{"compound": "Fr2Sn3Te5", "space_group": "C2/m", "method": "r2SCAN+rVV10", "atomic volume [A^3/atom]": 42}
{"compound": "AgGe2LaMg", "space_group": "I-4m2", "method": "r2SCAN meta-GGA", "Ge–Ge nearest-neighbor distance [Å]": 2.49, "dNN(Ag–Ge) [Å]": 2.70, "dNN(Mg–Ge) [Å]": 2.70, "dNN(La–Ge) [Å]": 3.31}
{"compound": "La3Ga2Sn2", "space_group": "Immm", "method": "r2SCAN meta-GGA", "principal EFG component Vzz at the Ga site [×10²¹ V/m²]": 3.66, "electric field gradient asymmetry η at the gallium nucleus": 0.56, "absolute value of the nuclear quadrupole coupling constant of gallium [MHz]": 15.1, "frequency of the uppermost Ga NQR line [MHz]": 7.94, "principal EFG component Vzz at the Sn site [×10²¹ V/m²]": -10.8, "electric field gradient asymmetry η at the tin nucleus": 0.40}
{"compound": "ScFeRhIr", "space_group": "F-43m", "method": "r2SCAN meta-GGA", "Sc 3d electron count per atom (filled states)": 1.9, "scandium 3d band centre (filled states only, Fermi level at zero) [eV]": -3.22, "Fe 3d electron count per atom (filled states)": 6.3, "iron 3d band centre (filled states only, Fermi level at zero) [eV]": -4.37, "Rh 4d electron count per atom (filled states)": 8.4, "rhodium 4d band centre (filled states only, Fermi level at zero) [eV]": -3.14}